DFT results

compound, system, theory, Pt 4f7/2 core-level binding energy relative to EF (calibrated against one experimental peak) [eV], Pt 4f7/2 CLS relative to the substrate component [eV], initial-state contribution to the Pt 4f7/2 core-level shift relative to the substrate peak [eV], final-state contribution to the Pt 4f7/2 core-level shift relative to the substrate peak [eV]
uncovered (111) face of platinum, "surface Pt atom (bonded to 9 Pt, and to O of the adsorbate; 0.1 Å above the adsorbate-free surface's top heavy atom) beside intact adsorbed acetic acid, coverage = 0.94/nm2", r2SCAN ΔSCF on r2SCAN+rVV10 geometries, 71.10, 0.04, 0.05, -0.01